DFT results

According to HSE12s, TiLi$_4$S$_4$ (I$\bar{4}$2m, tetragonal) has a computed bandgap of 3.62 eV.